Simulation summary

formula  space group  functional  static relative permittivity
monoclinic BaPbAl4O8  Pm  DFT-HSE06  11
trigonal Li2ZrN2  P-3m1  DFT-r2SCAN  36
wurtzite-derived Mg2SbN3  Cmc21  DFT-r2SCAN  9
tetragonal LaVO4  -  DFT-r2SCAN  12